| Formula | Space group | Method | Remark | Formation energy [eV/atom] | experiment |
|---|---|---|---|---|---|
| HfTi3B8 | P6/mmm | MS2 | doubtful: it includes the strain energy of another functional's geometry | -1.0 | - |
| LiGaAl | P63/mmc, No. 194 | DFT-PBE | doubtful: it includes the strain energy of another functional's geometry | -0.2 | - |
| ZrNbCN | I41md, No. 109 | DFT-r2SCAN | - | -1.2 | - |
| ZrTiN | Pmn21, No. 31 | PET-OMat-S (machine-learned potential) | - | -1.3 | - |
| ZrTi3N4 | Cmmm | MACE-MPA-0 (machine-learned potential) | - | -1.7 | - |
| NbWAl6 | Cmmm, No. 65 | DFT-PBEsol | - | -0.3 | - |
| Ag2In | R-3m, No. 166 | MACE-MPA-0 (machine-learned potential) | - | 0.0 | - |
| BaIn4 | I4/mmm | MACE-MPA-0 (machine-learned potential) | - | -0.4 | - |
| AlB2N2P | I-4m2, No. 119 | DFT-PBE | doubtful: it includes the strain energy of another functional's geometry | -0.6 | - |
| CdZnSe2 | P-4m2, No. 115 | PET-OMAD-S (machine-learned potential) | - | -0.6 | - |
| HfSnTe4 | I-4, No. 82 | DFT (LDA) | - | -0.2 | - |
| PbS | P63/mmc, No. 194 | PET-OMAD-S (machine-learned potential) | - | -0.5 | PbS (Fm-3m): formation enthalpy -23.5 kcal/mol (298 K) |
| L12 ScIn3 | - | WC | doubtful: it includes the strain energy of another functional's geometry | -0.4 | - |
| NiCu2Al3 | P4/mmm, No. 123 | DFT-PBEsol | - | -0.4 | - |
| delta-Pd2Al3 | - | rev-vdW-DF2 | - | -0.7 | - |
| Sr4Te3O | Pm-3m, No. 221 | DFT (LDA) | - | -1.7 | - |
| HfTi2C2N | P-3m1 | DFT-r2SCAN | - | -1.4 | - |
| TaWAl6 | Cmmm | DFT-PBEsol | - | -0.2 | - |
| TaNbN | P3m1, No. 156 | PET-OMat-S (machine-learned potential) | - | -0.8 | - |
| CaPb3Te4 | Pm-3m, No. 221 | DFT-PBEsol | - | -0.7 | - |
| TiRu2Ga | P4/mmm | PET-OMat-S (machine-learned potential) | - | -0.6 | - |
| SbAuPdSn | P3m1 | DFT-PBEsol | - | -0.3 | - |
| Ga2AlP2N | Cm, No. 8 | vdW-DF | - | -0.5 | - |
| Rh2CuAl | P4/mmm, No. 123 | PET-OMAD-S (machine-learned potential) | - | -0.5 | - |
| TiWAlC | P-6m2, No. 187 | PET-OMAD-S (machine-learned potential) | - | -0.5 | - |
| Cs4ClF3 | Pm-3m, No. 221 | DFT (LDA) | - | -2.6 | - |
| TiWRuC | P-6m2, No. 187 | PET-OMAD-S (machine-learned potential) | - | -0.4 | - |
| LaRu2Si2 | I4/mmm, No. 139 | DFT (LDA) | - | -0.9 | - |
| TaNbC2 | P-3m1 | DFT-r2SCAN | - | -0.4 | - |
| CuIr | P4/mmm, No. 123 | DFT (LDA) | - | 0.3 | - |
| VZrTiN3 | I4mm | DFT-PBEsol | - | -1.6 | - |
| MoGeC2 | R3m, No. 160 | DFT-PBEsol | - | 0.6 | - |